With DFT-HSE06, we obtain for Cs2N3Cl (P4/mbm) a calculated band gap of 5.25 eV. Calculations on cubic Zn3SnO (Pm-3m, cubic) with optB88-vdW yield a calculated band gap of 0.00 eV.